baddeleyite-type hafnium(IV) oxide, Se_{O}, charge +2, on the O site with 3 Hf at 2.04 to 2.14 Å, atom: O with 1 Se at 1.92 Å and 3 Hf at 2.13 to 2.25 Å, 1.9 Å from the defect | HSE06 ΔSCF on r2SCAN geometries (remark: such values missed their lab check) | core-level O 1s binding-energy shift (relative to the same site in the perfect crystal) 1.66 eV | core-level O 1s binding-energy shift (relative to the mean over O's sites in the perfect crystal) 1.40 eV
Zn-Nb co-doped wurtzite GaN with 4.17% Zn and 2.08% Nb on the cation sites, stress-free, one quasi-random Ga45Zn2NbN48 cell | r2SCAN+rVV10 | mean Born effective charge of N (perpendicular to c) -2.65 e | mean Born effective charge of N (along c) -2.79 e